## C12H20Cl8N2Ni3O2 [#2]
r²SCAN+rVV10 results
number of electrons in occupied 2p states per C atom: 2.9
carbon 2p band centre (filled states only, valence band top at zero): -5.19 eV
number of electrons in occupied 2p states per O atom: 5.0
oxygen 2p band centre (filled states only, valence band top at zero): -5.42 eV
number of electrons in occupied 3p states per Cl atom: 5.6
chlorine 3p band centre (filled states only, valence band top at zero): -2.12 eV

## Sb3O2S3 [#139]
r²SCAN+rVV10 results
number of electrons in occupied 3p states per S atom: 4.5
S 3p-band center vs. EF (occupied states): -3.73 eV

## Rb4K3O2I3 [Immm]
r²SCAN+rVV10 results
number of electrons in occupied 5p states per I atom: 5.7
iodine 5p band centre (filled states only, valence band top at zero): -3.82 eV

## Cd2OBrF [#12]
r2SCAN results
number of electrons in occupied 4d states per Cd atom: 10
cadmium 4d band centre (filled states only, valence band top at zero): -6.55 eV
number of electrons in occupied 2p states per O atom: 5.3
oxygen 2p band centre (filled states only, valence band top at zero): -1.17 eV
number of electrons in occupied 4p states per Br atom: 5.6
bromine 4p band centre (filled states only, valence band top at zero): -2.02 eV

## CsK2Fe3P4O14Cl [#2]
r²SCAN+U results
number of electrons in occupied 3p states per P atom: 1.1
phosphorus 3p band centre (filled states only, valence band top at zero): -6.89 eV
number of electrons in occupied 2p states per O atom: 5.1
oxygen 2p band centre (filled states only, valence band top at zero): -4.63 eV
number of electrons in occupied 3p states per Cl atom: 5.7
chlorine 3p band centre (filled states only, valence band top at zero): -2.35 eV

## ZnAs4 [#14]
r2SCAN results
number of electrons in occupied 3d states per Zn atom: 10
Zn 3d-band center vs. EF (occupied states): -7.50 eV
number of electrons in occupied 4s states per As atom: 1.7
As 4s-band center vs. EF (occupied states): -11.30 eV
number of electrons in occupied 4p states per As atom: 3.5
As 4p-band center vs. EF (occupied states): -3.92 eV

## Fe2MgI8 [#12]
r²SCAN+U+rVV10 results
number of electrons in occupied 3d states per Fe atom: 6.1
iron 3d band centre (filled states only, valence band top at zero): -5.44 eV
number of electrons in occupied 5p states per I atom: 5.4
iodine 5p band centre (filled states only, valence band top at zero): -1.51 eV

## V2YBa2F11 [#145]
r²SCAN+U results
number of electrons in occupied 5p states per Ba atom: 5.9
barium 5p band centre (filled states only, valence band top at zero): -12.96 eV
number of electrons in occupied 4d states per Y atom: 1.0
yttrium 4d band centre (filled states only, valence band top at zero): -7.02 eV
number of electrons in occupied 3d states per V atom: 3.4
vanadium 3d band centre (filled states only, valence band top at zero): -0.99 eV